First-principles data

When an O atom (bonded to 2 In and 1 Ga; 3.50 Å from the defect) at an O vacancy (charge 0; the missing O was bonded to 1 In and 2 Ga; nearest metals Ga at 1.2 Å, In at 2.2 Å, Ga at 2.6 Å, Ga at 2.8 Å and Ga at 3.5 Å) in amorphous indium gallium oxide with an atomic In:Ga ratio of 1:2 is calculated with DFT (r2SCAN) (remark: not checked against measurements; a learned potential made the glass; with the core hole its sign may differ), the initial-state O 1s core-level shift (CLS) from the mean O binding energy in the defect-free film is -0.77 eV and the change in the atom's initial-state O 1s binding energy on introducing the defect is 0.03 eV. We ran DFT (r2SCAN) on an O atom (bonded to 3 In; 3.79 Å from the defect) at an O vacancy (charge 0; the missing O was bonded to 4 In; nearest metals In at 1.8 Å, In at 2.0 Å, In at 2.4 Å, In at 2.6 Å and In at 3.3 Å) in amorphous In-Ga oxide (In:Ga = 3:1) (remark: not checked against measurements; a learned potential made the glass; it may ionize in a larger cell; with the core hole its sign may differ) and found that its initial-state O 1s core-level shift (CLS) from the mean O binding energy in the defect-free film is -0.23 eV and its change in the atom's initial-state O 1s binding energy on introducing the defect is -0.06 eV.